{"formula": "La₆SnTe₅", "sg": "No. 12", "xc": "r2SCAN+rVV10", "modulus of elasticity in shear [GPa]": 29.1, "elastic modulus (E) [GPa]": 74.8, "Poisson ratio": 0.28, "mass density [g cm⁻³]": 6.44, "bulk modulus B [GPa]": 57.9, "universal anisotropy factor AU": 3.1}